Computed values

Compound & Symmetry & Case & Theory & Remark & Result \\
\hline
bare (010) surface of NiSi (space group Pnma, b < a and b < c) & - & Cl atom (in Cl3Ta; bonded to Ta) of reacted TaCl5 (split into Cl3Ta (on Ni and Si) and 2 × Cl (on Si)), θ = 0.89 nm⁻² & RPBE ΔSCF on r²SCAN+rVV10 geometries & not checked against measurements; the thin slab distorts; the surface is metastable, as it has a lower form; other products may be lower & core-level Cl 2p3/2 binding-energy shift (relative to Cl bonded to Ta in gaseous TaCl5, the mean over its unlike such atoms, after adding the adsorbate-free surface's work function) -2.53 eV \\
La,F-codoped polar orthorhombic HfO2 (Pca2₁) with La on 3.12% of cation sites and F on 1.56% of anion sites & - & zero external stress, single Hf31LaO63F SQS cell, concerted ferroelectric switching via tetragonal geometry & r²SCAN+rVV10 & not checked against measurements; the tetragonal structure is distorted & switching barrier 85.9 meV per formula unit; energy of the reversed state relative to the start, with the dopants left in place 8.5 meV per formula unit; spontaneous polarization (half the charge switched along c) 52.3 μC/cm² \\
SiH2(NHtBu)2 adsorbed on bare Si(100), with buckled dimers (p(2×2)) & - & coverage 0.42 per nm², intact & RPBE-D3//r²SCAN+rVV10 & the same calculation in r2SCAN+rVV10 missed its lab check; at best metastable, as a reacted form is lower in r2SCAN+rVV10 & adsorption energy (negative if bound) -1.50 eV \\
4H-SiC & P63mc & Co on Si's site, on the hexagonal site of Si, net spin 4 μB at charge -1 and 3 μB at charge -2 & HSE06 + one-dimensional multiphonon theory & the spin is unsure; from an extrapolated curve; other routes probably dominate; such values missed their lab check badly, and real capture can be far faster & direct multiphonon capture cross-section at 300 K (hole capture at charge -2) 1.1e-24 cm²; direct multiphonon capture cross-section at 150 K (hole capture at charge -2) 1.4e-24 cm²; direct multiphonon capture cross-section at 450 K (hole capture at charge -2) 1.8e-24 cm²; direct multiphonon capture coefficient at 300 K (hole capture at charge -2) 9.9e-18 cm³/s; activation energy of the capture cross-section near 300 K (hole capture at charge -2) 0.01 eV \\
amorphous Si3N4 bearing 4.3 NH2 groups and 4.3 NH groups per square nanometer & - & Ta atom (bonded to 5 Cl, and to N of the surface) of intact adsorbed TaCl5, θ = 0.86 nm⁻² & r²SCAN+rVV10 & one small patch, and a learned potential made the glass; the surface is metastable, as it has a lower form; a bond of the surface opens & shortest bond length Ta-Cl 2.31 Å; longest bond length Ta-Cl 2.45 Å; bond length Ta-N (to the surface) 2.02 Å; height above the adsorbate-free surface's top heavy atom 0.9 Å \\
CF3CCHC(CF2)O(ads) on Al-terminated CuAl2(001), θ phase & - & - & r²SCAN+rVV10//rev-vdW-DF2 & the same calculation in rev-vdW-DF2 missed its lab check & formation energy (against H2O(g), CH4(g), HF(g) and H2(g)) 7.62 eV \\
dissociative attachment of a free electron to WF2Cl3 (gas phase, products WFCl3⁻ and F) & - & - & B2GP-PLYP-D3(BJ)//ωB97X-D3(BJ) & not checked against measurements & thermochemical threshold energy at 0 K 2.44 eV \\
adsorbed CH3CHC(C)O on Ru(10-15) & - & - & rev-vdW-DF2 & this method missed its lab check & formation energy (against CH4(g), H2O(g) and H2(g)) 2.43 eV \\
amorphous InGaZnO4 & - & O atom (bonded to 1 In, 1 Ga and 2 Zn; 3.18 Å from the defect) at an O vacancy (charge 0; the missing O was bonded to 1 Ga and 2 Zn; nearest metals Ga at 1.5 Å, Zn at 1.5 Å, Zn at 2.2 Å, Ga at 3.2 Å and Ga at 3.6 Å) & HSE06 on r²SCAN geometries & such values missed their lab check; a learned potential made the glass & quadrupole coupling C_Q of ¹⁷O 2.79 MHz \\
gas-phase ion-pair formation e⁻ + ZnMe(iBu) → ZnMe⁻ + iBu⁺ (rearranged) + e⁻ & - & - & B2GP-PLYP-D3(BJ)//ωB97X-D3(BJ) & not checked against measurements & thermochemical threshold energy at 0 K 8.64 eV \\
dissociative (e,2e) ionization of gas-phase La(NH2)2 to NH2⁺ and neutral La(NH2) & - & - & PBE0-D3(BJ)//ωB97X-D3(BJ) & not checked against measurements & thermochemical threshold energy at 0 K 14.92 eV \\
3C polytype of SiC (F-43m) with nitrogen substituting for 6.25% of the silicon at a dopant density of 3.0×10²¹ cm⁻³ & - & non-SOC calculation, ordered array of charge-neutral dopants, undoped r2SCAN cell parameters, dopant point group 3m & DFT-r2SCAN & not checked against measurements & shift on doping of the lowest level into which the conduction band edge splits (minority spin) 0.040 eV; spectral weight of the lowest level into which the conduction band edge splits (minority spin) 19 %; shift on doping of the second-lowest level into which the conduction band edge splits (minority spin) 0.298 eV; spectral weight of the second-lowest level into which the conduction band edge splits (minority spin) 64 % \\